Calculated properties

According to DFT (r2SCAN), Al1 O6 Y3 (space group R-3) has a B0 of 164 GPa. According to DFT (r2SCAN), a (211) slab of Ge1 Mg4 S2 (space group Fd-3m) has an E_surf of 0.45 J m-2.